Computed values

1. baddeleyite (zirconium dioxide), Zr-site Ta paired with Zr-site Sr, charge 0, spin 1/2, about C1 symmetry, nucleus: Ta with 7 O at 1.86 to 2.26 Å, part of the defect, 3.92 Å from the atom with the most spin: PBEsol on HSE06 geometries (remark: transition-metal guests' couplings missed their lab check; this charge is never the stable one; the isotropic part lacks core polarization) axial ¹⁸¹Ta hyperfine coupling b (A∥ = a + 2b) 0.09 MHz